Calculated properties

compound; case; functional; remark; result
Mo(CH2CHCHCH2)(CH2CHCCH2)(ads) on O-precovered Mo(110) with an O areal density of 8.0 × 10^14 cm⁻²; slab cell with a surface area of 1.12 nm²; RPBE//rev-vdW-DF2; "the same calculation in rev-vdW-DF2 missed its lab check on clean surfaces; the layer rearranges into a higher form than its reference, and a lower one may exist"; formation energy relative to Mo(s), CH4(g) and H2(g) 10.83 eV
single Sn adatom on the Rh(111) surface; -; PBEsol; the same calculation in r2SCAN+rVV10 missed its lab check on barriers; adatom migration barrier for hopping in the most favorable direction 0.124 eV
H atom adsorbed on Ru(10-15) at a CO precoverage of 5.9 nm⁻²; slab cell with a surface area of 1.69 nm²; optB88-vdW//rev-vdW-DF2; the same calculation in rev-vdW-DF2 missed its lab check on clean surfaces; ΔEf (vs. H2(g)) -0.61 eV
Pbcn-phase HfO2 with Lu substituting 6.25% of the cations, compensated by O vacancies at 1.56% of O sites; lattice-matched to the polar phase's (001) plane under -2% biaxial strain, own minimum-energy orientation, cation disorder from a single Hf30Lu2O63 SQS; r²SCAN; not checked against measurements; energy relative to the polar o-phase (Pca2_1) film 13.6 meV per formula unit